In2AlSb3 (P3m1), +1% [11-20] uniaxial strain by DFT-PBE => E_strained − E_unstrained 0.465 meV atom⁻¹, uniaxial stress (+ tensile, − compressive) 0.496 GPa
Al7P3As2Sb2 (R3m), -3% (0001) biaxial strain by WC => E_strained − E_unstrained 21.19 meV atom⁻¹, mean in-plane stress σ_∥ (positive = tensile) -4.691 GPa
TiNbCN (Cm), +1.5% (001) biaxial strain by PET-MAD-S 1.6 (machine-learned potential) => E_strained − E_unstrained 6.569 meV atom⁻¹, mean in-plane stress σ_∥ (positive = tensile) 6.626 GPa
rock-salt RbCl, -1.5% (001) biaxial strain by DFT-PBE => E_strained − E_unstrained 2.009 meV atom⁻¹, mean in-plane stress σ_∥ (positive = tensile) -0.599 GPa
Ga4Al2P3As3 (P3m1), +0.5% [11-20] uniaxial strain by PET-OMat-S+D3(BJ) (machine-learned potential) => E_strained − E_unstrained 0.169 meV atom⁻¹, uniaxial stress (+ tensile, − compressive) 0.533 GPa
In2GaAlSe6 (R3), +2% [0001] uniaxial strain by CHGNet 0.3.0 (machine-learned potential) => E_strained − E_unstrained 0.777 meV atom⁻¹, uniaxial stress (+ tensile, − compressive) 0.522 GPa
Ge3Si3N8 (Cc), +2% (010) biaxial strain by PET-OMAD-S+D3(BJ) (machine-learned potential) => E_strained − E_unstrained 10.63 meV atom⁻¹, mean in-plane stress σ_∥ (positive = tensile) 7.373 GPa
SnSiGe2 (Cm), +1% uniaxial strain along [100] by GFN1-xTB (tight binding) => E_strained − E_unstrained 0.687 meV atom⁻¹, uniaxial stress (+ tensile, − compressive) 0.867 GPa
W3MoO12 (Pmm2), +1.2% [010] uniaxial strain by DFT-PBE => E_strained − E_unstrained 1.288 meV atom⁻¹, uniaxial stress (+ tensile, − compressive) 2.523 GPa
Ni3Fe (R-3m), +2% (0001) biaxial strain, out-of-plane dimension fixed by EAM (force field) => E_strained − E_unstrained 10.23 meV atom⁻¹, mean in-plane stress σ_∥ (positive = tensile) 6.928 GPa
Sn2SeTe (Amm2), -1.5% (001) biaxial strain by DFT (LDA) => E_strained − E_unstrained 5.401 meV atom⁻¹, mean in-plane stress σ_∥ (positive = tensile) -2.157 GPa
zinc-blende InAs (F-43m), +2.4% biaxial strain in the (111) plane by r2SCAN+D3(BJ) => E_strained − E_unstrained 11.59 meV atom⁻¹, mean in-plane stress σ_∥ (positive = tensile) 2.708 GPa
GeSi3 (Cmcm), [001] axis strained by +4.5%, remaining dimensions unchanged by MACE-MPA-0 (machine-learned potential) => E_strained − E_unstrained 18.78 meV atom⁻¹, uniaxial stress (+ tensile, − compressive) 6.043 GPa
CoNiSi4 (P4/mmm), -1.5% biaxial strain in the (001) plane by SevenNet-0 (machine-learned potential) => E_strained − E_unstrained 0.914 meV atom⁻¹, mean in-plane stress σ_∥ (positive = tensile) -0.698 GPa
H2HgSnO4 (Pmc21), -1% biaxial strain in the (001) plane by DFT-r2SCAN => E_strained − E_unstrained 1.341 meV atom⁻¹, mean in-plane stress σ_∥ (positive = tensile) -1.641 GPa
IrRh2 (P-3m1), -1.6% (0001) biaxial strain by PET-MAD-S 1.6 (machine-learned potential) => E_strained − E_unstrained 13.79 meV atom⁻¹, mean in-plane stress σ_∥ (positive = tensile) -10.33 GPa
RhSi (P21/c), -3.6% [001] uniaxial strain by DFT-PBE => E_strained − E_unstrained 13.32 meV atom⁻¹, uniaxial stress (+ tensile, − compressive) -8.712 GPa
BiSbSe3 (Cc), -2% biaxial strain in the (100) plane by WC => E_strained − E_unstrained 5.556 meV atom⁻¹, mean in-plane stress σ_∥ (positive = tensile) -1.712 GPa
W2MoSi6 (C222), -1% uniaxial strain along [001] by DFT-HSE06 (remark: doubtful: it includes the strain energy of another functional's geometry) => E_strained − E_unstrained -0.362 meV atom⁻¹
Ti4AlGeC2 (P-6m2), +2.4% biaxial strain in the (0001) plane by PET-OMat-S (machine-learned potential) => E_strained − E_unstrained 15.93 meV atom⁻¹, mean in-plane stress σ_∥ (positive = tensile) 7.358 GPa
ReMoO6 (P4/mmm), +2% (001) biaxial strain by CHGNet 0.3.0 (machine-learned potential) => E_strained − E_unstrained 13.64 meV atom⁻¹, mean in-plane stress σ_∥ (positive = tensile) 7.764 GPa
Mg3Cd2Zn3O8 (P3m1), +1.5% uniaxial strain along [1-100] by MACE-MPA-0 (machine-learned potential) => E_strained − E_unstrained 0.893 meV atom⁻¹, uniaxial stress (+ tensile, − compressive) 1.445 GPa
SnSi2CGe2 (Imm2), [010] axis strained by +2.4%, remaining dimensions unchanged by PET-OMAD-S (machine-learned potential) => E_strained − E_unstrained 5.874 meV atom⁻¹, uniaxial stress (+ tensile, − compressive) 4.094 GPa
MoRu (P-6m2), -2% [11-20] uniaxial strain by MACE-MPA-0 (machine-learned potential) => E_strained − E_unstrained 4.667 meV atom⁻¹, uniaxial stress (+ tensile, − compressive) -5.132 GPa